| Compound | Symmetry | System | Method | Remark | Result |
|---|---|---|---|---|---|
| Y$_{15}$RuAu$_{16}$ | Fm$\bar{3}$m | - | r2SCAN | - | density 10.51 g/cm³; cohesive energy 4.67 eV/atom; states at Fermi level 0.45 per eV per atom |
| Sc$_{7}$Al$_{8}$TiF$_{48}$ | R$\bar{3}$ | - | HSE06 | - | calculated band gap 3.47 eV |
| MgAl$_{2}$SiN$_{4}$(110) surface | I$\bar{4}$2m | - | r2SCAN+rVV10 | from the mean of two faces 0.8 eV apart | semilocal electron affinity 2.37 eV; semilocal ionisation energy 6.14 eV |
| CaBi$_{2}$O$_{5}$ | Pbca | - | r2SCAN | - | volume 15.4 Å³/atom |
| Ag2SiS3 | P21/c | (001) surface | r2SCAN+rVV10 | - | ionization energy 5.74 eV |
| InGeTe$_{3}$ | R$\bar{3}$ | - | optB86b-vdW | - | net magnetic moment 0.00 μB/atom |
| NbO | Pm-3m | neutral Nb vacancy | r2SCAN | - | change of the net moment by a vacancy 0.00 μB |
| Ti$_{2}$V$_{2}$C$_{3}$ | C2/m | point defect N$_\text{i}$ | r2SCAN | - | binding energy of one added N atom 2.06 eV; volume that one added N atom takes up -1.0 Å³; change of the cell's net moment with one N atom added 0.00 μB |
| CrNi15Sb4 | P21/m | - | r2SCAN | - | bulk modulus 189 GPa |
| Nd3Pt2 | R-3 | (10-11) surface | r2SCAN+rVV10 | - | surface energy 1.11 J/m2 |
| tetragonal Ruddlesden-Popper Sr$_{3}$Hf$_{2}$O$_{7}$ | I4/mmm | - | HSE06 | - | formation energy -3.32 eV/atom |
| AgBiF$_{4}$ | P4/mmm | - | r2SCAN0 | - | formation energy -2.15 eV/atom |
| Ba$_{3}$Sr$_{4}$O$_{7}$(01$\bar{1}$14) surface | R$\bar{3}$m | - | band alignment in G0W0 (on r2SCAN's bands) | - | ionisation energy by G0W0 at the most stable face 5.06 eV; electron affinity by G0W0 0.37 eV |
| La$_{6}$Ir$_{2}$Cu(0001) surface | P$\bar{3}$1m | - | PBEsol | - | surface energy 0.60 J/m2 |
| NbBe$_{3}$(11$\bar{2}$6) surface | R$\bar{3}$m | - | r2SCAN | - | surface energy 2.84 J/m2 |
| Ir$_{16}$Si$_{15}$As | Cm | dilute As impurity | r2SCAN | - | heat of solution of the dopant -0.06 eV; heat of solution of the dopant at saturation 0.54 eV; change of volume by one atom of the dopant 3.0 Å³; binding energy of the dopant with a vacancy 0.32 eV |
| chalcopyrite CuAlSe2 | I-42d | - | r2SCAN | - | density-of-states mass of the electrons 0.16 mₑ; density-of-states mass of the holes 1.02 mₑ; electrons' least distance to the next band, among the states near their edge 0.53 eV; electron mass in the lightest direction 0.16 mₑ; electron mass in the heaviest direction 0.17 mₑ; distance from the electrons' edge to the other spin's 0.00 eV |
| ScNiB2 | Pnma | - | r2SCAN | - | elongation of the equilibrium shape 1.03; flatness of the equilibrium shape 1.123; share of the equilibrium shape on its main form of face 29 %; mean surface energy of the equilibrium shape 2.28 J/m²; formation energy of a 5 nm particle -0.509 eV per atom; sphericity of the equilibrium shape 0.94 |
| Zr$_{3}$NbC$_{4}$ | R$\bar{3}$m | point defect He$_\text{i}$ | r2SCAN | - | binding energy of one added He atom -4.35 eV; volume that one added He atom takes up 4.9 Å³; change of the cell's net moment with one He atom added 0.00 μB |
| Ba3V2O8 | R-3m | (0001) surface | the study of adsorption in HSE06+D4 (starting from r2SCAN's structures) | - | adsorption energy of OH by HSE06+D4 2.12 eV |
| Hf15Ge16Sb | Cm | - | PBEsol | - | net magnetic moment 0.00 μB/atom |
| Ta2NbPt3 | Pmma | - | r2SCAN | - | volume 16.2 Å³/atom |
| ScPtSi2 | Pnma | (201) surface | r2SCAN | - | surface energy 1.56 J/m2 |
| Pr$_{5}$Si$_{4}$(110) surface | P4$_{1}$2$_{1}$2 | - | r2SCAN | - | surface energy 1.01 J/m2 |